DFT results

formula  case  functional  remark  shortest bond length C-H [Å]  longest bond length C-H [Å]  bond length C-N [Å]  height above the adsorbate-free surface's top heavy atom [Å]
chlorinated (0001) surface of α-Al2O3 carrying 5.1 terminal (singly bonded) Cl and 5.1 bridging OH per nm²  C atom (in C6H18N3Zr; bonded to 3 H and N; one of 6 alike) of the adsorbed product of the step O-H* + Zr(NMe2)4 → O-Zr(NMe2)3* + HNMe2, adsorbate coverage of 0.73 per nm²  r²SCAN+rVV10  the product may have lower forms  1.09  1.10  1.45  2.3
hydroxylated monoclinic HfO2(001), with 7.6 bridging OH per nm²  C atom (in C7H11HfN; bonded to 3 H and N; one of 2 alike) of the adsorbed product of the step O-H* + O-Hf(C5H5)(NMe2)2* → (O)2Hf(C5H5)(NMe2)* + HNMe2 (earlier: HfCp(NMe2)3 binds at O-H and loses NMe2 as HNMe2), coverage 0.95 per nm²  r²SCAN+rVV10  the product may have lower forms  1.09  1.10  1.46  1.6